First-principles data

gas-phase ion-pair formation e⁻ + IrCp(vtms)(CO) → Ir(vtms)(CO)⁺ (rearranged) + Cp⁻ + e⁻, vtms: vinyltrimethylsilane / ωB97M-V//ωB97X-D3(BJ) (remark: not checked against measurements) / thermochemical threshold E_th(0 K): 8.98 eV
Cl-loss channel forming Te(NiPr2)⁻ in DEA to gaseous TeCl(NiPr2) / PBE0-D3(BJ)//ωB97X-D3(BJ) (remark: not checked against measurements) / thermochemical threshold E_th(0 K): 1.31 eV
gas-phase dissociative ionization e⁻ + Si(CH2SiMe3)F3 → SiF3⁺ + CH2SiMe3 + 2 e⁻ / CCSD(T)//ωB97X-D3(BJ) (remark: not checked against measurements) / thermochemical threshold E_th(0 K): 13.50 eV
the gas-phase dissociative ionization e⁻ + Te(OiPr)2 → Te(OiPr) + OiPr⁺ (rearranged) + 2 e⁻ / r²SCAN-D4//ωB97X-D3(BJ) (remark: not checked against measurements) / thermochemical threshold E_th(0 K): 7.96 eV
gas-phase dissociative electron attachment e⁻ + GeMe3(SMe) → GeMe2(SMe) + CH3⁻ / CCSD(T)//ωB97X-D3(BJ) (remark: not checked against measurements) / thermochemical threshold E_th(0 K): 3.31 eV
the gas-phase dissociative electron attachment e⁻ + VH(NHMe)3 → VH(NHMe)2 + NHMe⁻ / ωB97M-V//ωB97X-D3(BJ) (remark: not checked against measurements; unsure, as CCSD(T) disagrees) / thermochemical threshold E_th(0 K): 2.61 eV
gas-phase dissociative electron attachment e⁻ + SiMe3(StBu) → SiMe3 + StBu⁻ / CCSD(T)//ωB97X-D3(BJ) (remark: not checked against measurements) / thermochemical threshold E_th(0 K): 1.80 eV
gas-phase dissociative electron attachment e⁻ + AlCl2(NHtBu) → AlCl(NHtBu)⁻ + Cl / CCSD(T)//ωB97X-D3(BJ) (remark: not checked against measurements) / thermochemical threshold E_th(0 K): 3.32 eV
the gas-phase dissociative electron attachment e⁻ + MoO2(NH2)(iPr-amd) → MoO2(iPr-amd)⁻ + NH2, iPr-amd: N,N'-diisopropylacetamidinato / r²SCAN-D4//ωB97X-D3(BJ) (remark: not checked against measurements) / thermochemical threshold E_th(0 K): 1.82 eV
dissociative ionization of gaseous NbF5(PH3) into NbF4(PH3) + F⁺ + 2 e⁻ by electron impact / CCSD(T)//ωB97X-D3(BJ) (remark: not checked against measurements) / thermochemical threshold E_th(0 K): 22.69 eV
gas-phase dissociative ionization e⁻ + ZrCl3(hmds) → ZrCl3⁺ + hmds + 2 e⁻, hmds: bis(trimethylsilyl)amido / B2GP-PLYP-D3(BJ)//ωB97X-D3(BJ) (remark: not checked against measurements) / thermochemical threshold E_th(0 K): 12.76 eV
gas-phase dissociative electron attachment e⁻ + Zr(NCO)(NMe2)3 → Zr(NMe2)3⁻ + NCO / PBE0-D3(BJ)//ωB97X-D3(BJ) (remark: not checked against measurements) / thermochemical threshold E_th(0 K): 5.31 eV
gas-phase dissociative ionization e⁻ + RhCp(OH2) → Rh(OH2)⁺ + Cp + 2 e⁻ / CCSD(T)//ωB97X-D3(BJ) (remark: not checked against measurements; a large triples correction; a structure keeps a stray imaginary mode) / thermochemical threshold E_th(0 K): 9.90 eV
gas-phase dissociative electron attachment e⁻ + Si(OMe)3(acac) → Si(OMe)3 + acac⁻, acac: acetylacetonato / r²SCAN-D4//ωB97X-D3(BJ) (remark: not checked against measurements) / thermochemical threshold E_th(0 K): 1.49 eV
gas-phase dissociative electron attachment e⁻ + HfH(NMe2)2 → Hf(NMe2)2 + H⁻ / B2GP-PLYP-D3(BJ)//ωB97X-D3(BJ) (remark: not checked against measurements) / thermochemical threshold E_th(0 K): 2.40 eV
gas-phase dissociative ionization e⁻ + Cr(CO)5(NCMe) → Cr(CO)4(NCMe) + CO⁺ + 2 e⁻, NCMe: acetonitrile / ωB97M-V//ωB97X-D3(BJ) (remark: not checked against measurements) / thermochemical threshold E_th(0 K): 15.66 eV
gas-phase dissociative electron attachment e⁻ + Ti(CH2Ph)Cl3 → TiCl3⁻ + CH2Ph / PBE0-D3(BJ)//ωB97X-D3(BJ) (remark: not checked against measurements) / thermochemical threshold E_th(0 K): -0.25 eV
the gas-phase ion-pair formation e⁻ + Ni(CO)2(N2) → Ni(CO)(N2)⁻ + CO⁺ + e⁻ / CCSD(T)//ωB97X-D3(BJ) (remark: not checked against measurements; some of this molecule's thresholds have a large triples correction; spin-contaminated) / thermochemical threshold E_th(0 K): 15.22 eV
the gas-phase dissociative ionization e⁻ + SeMe(OSiMe3) → SeMe + OSiMe3⁺ (rearranged) + 2 e⁻ / r²SCAN-D4//ωB97X-D3(BJ) (remark: not checked against measurements) / thermochemical threshold E_th(0 K): 8.76 eV
gas-phase dissociative electron attachment e⁻ + La(SiMe3)Cl2 → La(SiMe3)Cl⁻ + Cl / r²SCAN-D4//ωB97X-D3(BJ) (remark: not checked against measurements) / thermochemical threshold E_th(0 K): 4.33 eV
gas-phase dissociative electron attachment e⁻ + Se(NEtMe)2 → Se(NEtMe)⁻ + NEtMe / CCSD(T)//ωB97X-D3(BJ) (remark: not checked against measurements) / thermochemical threshold E_th(0 K): 0.33 eV
the gas-phase dissociative ionization e⁻ + FeCpH(CO) → FeCp(CO)⁺ + H + 2 e⁻ / CCSD(T)//ωB97X-D3(BJ) (remark: not checked against measurements; some of this molecule's thresholds have a large triples correction; a ground state's spin is unsure) / thermochemical threshold E_th(0 K): 9.46 eV
the gas-phase dissociative ionization e⁻ + ZnEt2(AsH3) → ZnEt(AsH3) + C2H5⁺ + 2 e⁻ / CCSD(T)//ωB97X-D3(BJ) (remark: not checked against measurements) / thermochemical threshold E_th(0 K): 11.06 eV
the gas-phase ion-pair formation e⁻ + Ta(NtBu)Cl → Ta(NtBu)⁺ + Cl⁻ + e⁻ / CCSD(T)//ωB97X-D3(BJ) (remark: not checked against measurements; a ground state's spin is unsure) / thermochemical threshold E_th(0 K): 7.86 eV